Calculated properties

r2SCAN meta-GGA gives B on In's site in wurtzite InN in P63mc (charge +1, 1 unpaired electron, B relaxed off the site) a boron–nitrogen separation (3 closest N atoms neighbouring B or its initial position) of 1.54 Å, a B–N bond-stretching force constant k (3 closest N among the neighbours of B and of its original site) of 8.8 eV/Å², an interatomic distance between B and the 4th nearest of the nitrogen atoms neighboring it or its starting position of 3.15 Å and a k_stretch(B–N) for the 4th closest N to B among those adjacent to it or to its initial site of -0.4 eV/Å².